First-principles data

Fe5CoGe6 (space group P2/m) | r²SCAN | total magnetic moment per atom 0.00 μB per atom